Computed values

## Hf3GeO8 [I-42m, No. 121]
r2SCAN results
Pugh ratio (K/G): 4.27
longitudinal acoustic velocity: 5.65 km/s
transverse acoustic velocity: 2.39 km/s
vm: 2.70 km/s
Debye temp.: 363 K
κ_min: 1.2 W/m·K

## CaNiSiN [P4/nmm, No. 129]
r2SCAN results
remark: metallic, and in good metals electrons carry most of the heat
Pugh ratio (K/G): 1.97
longitudinal acoustic velocity: 7.11 km/s
transverse acoustic velocity: 3.91 km/s
vm: 4.36 km/s
Debye temp.: 540 K
κ_min: 1.4 W/m·K

## C8H8O6Zn [C2/c, No. 15]
r2SCAN+rVV10 results
Pugh ratio (K/G): 2.99
longitudinal acoustic velocity: 4.46 km/s
transverse acoustic velocity: 2.15 km/s
vm: 2.41 km/s
Debye temp.: 343 K
κ_min: 1.1 W/m·K

## CaAg8Bi3 [P3m1, No. 156]
r2SCAN results
remark: metallic, and in good metals electrons carry most of the heat
Pugh ratio (K/G): 4.18
longitudinal acoustic velocity: 3.13 km/s
transverse acoustic velocity: 1.33 km/s
vm: 1.51 km/s
Debye temp.: 161 K
κ_min: 0.41 W/m·K

## MgMoFe4 [F-43m]
r2SCAN results
remark: metallic, and in good metals electrons carry most of the heat
Pugh ratio (K/G): 1.54
longitudinal acoustic velocity: 5.99 km/s
transverse acoustic velocity: 3.54 km/s
vm: 3.92 km/s
Debye temp.: 493 K
κ_min: 1.3 W/m·K

## VRu3 [P63/mmc, No. 194]
r2SCAN results
remark: metallic, and in good metals electrons carry most of the heat
Pugh ratio (K/G): 2.51
longitudinal acoustic velocity: 6.40 km/s
transverse acoustic velocity: 3.27 km/s
vm: 3.66 km/s
Debye temp.: 458 K
κ_min: 1.3 W/m·K

## C9H7N3OS [P-1]
r2SCAN+rVV10 results
Pugh ratio (K/G): 2.08
longitudinal acoustic velocity: 3.70 km/s
transverse acoustic velocity: 2.00 km/s
vm: 2.24 km/s
Debye temp.: 307 K
κ_min: 0.91 W/m·K

## RuIr4 [I4/m]
r2SCAN results
remark: metallic, and in good metals electrons carry most of the heat
Pugh ratio (K/G): 1.51
longitudinal acoustic velocity: 5.84 km/s
transverse acoustic velocity: 3.46 km/s
vm: 3.83 km/s
Debye temp.: 473 K
κ_min: 1.2 W/m·K

## Ba2ScVO6 [Fm-3m]
r2SCAN results
Pugh ratio (K/G): 1.59
longitudinal acoustic velocity: 7.13 km/s
transverse acoustic velocity: 4.17 km/s
vm: 4.62 km/s
Debye temp.: 585 K
κ_min: 1.6 W/m·K

## Zr3Cu4P2 [P-62m, No. 189]
r2SCAN results
remark: metallic, and in good metals electrons carry most of the heat
Pugh ratio (K/G): 1.92
longitudinal acoustic velocity: 6.08 km/s
transverse acoustic velocity: 3.37 km/s
vm: 3.75 km/s
Debye temp.: 454 K
κ_min: 1.2 W/m·K

## Ba2MgCu3As4 [P-4m2, No. 115]
r2SCAN results
remark: metallic, and in good metals electrons carry most of the heat
Pugh ratio (K/G): 1.75
longitudinal acoustic velocity: 4.35 km/s
transverse acoustic velocity: 2.47 km/s
vm: 2.75 km/s
Debye temp.: 297 K
κ_min: 0.68 W/m·K

## thortveitite-type yttrium pyrosilicate
r2SCAN results
Pugh ratio (K/G): 2.38
longitudinal acoustic velocity: 7.60 km/s
transverse acoustic velocity: 3.95 km/s
vm: 4.42 km/s
Debye temp.: 559 K
κ_min: 1.6 W/m·K

## Cu2NiF6 [C2/m, No. 12]
r2SCAN+U results
Pugh ratio (K/G): 2.69
longitudinal acoustic velocity: 5.36 km/s
transverse acoustic velocity: 2.67 km/s
vm: 3.00 km/s
Debye temp.: 399 K
κ_min: 1.2 W/m·K

## Sc2Rh4Ir2C [I4/mmm, No. 139]
r2SCAN results
remark: metallic, and in good metals electrons carry most of the heat
Pugh ratio (K/G): 2.03
longitudinal acoustic velocity: 5.81 km/s
transverse acoustic velocity: 3.17 km/s
vm: 3.53 km/s
Debye temp.: 437 K
κ_min: 1.2 W/m·K

## YbGa [Pm-3m, No. 221]
r2SCAN results
remark: metallic, and in good metals electrons carry most of the heat
Pugh ratio (K/G): 1.70
longitudinal acoustic velocity: 3.31 km/s
transverse acoustic velocity: 1.90 km/s
vm: 2.11 km/s
Debye temp.: 222 K
κ_min: 0.49 W/m·K

## Zr2Pd3In [P-3m1, No. 164]
r2SCAN results
remark: metallic, and in good metals electrons carry most of the heat
Pugh ratio (K/G): 3.91
longitudinal acoustic velocity: 4.48 km/s
transverse acoustic velocity: 1.96 km/s
vm: 2.21 km/s
Debye temp.: 250 K
κ_min: 0.67 W/m·K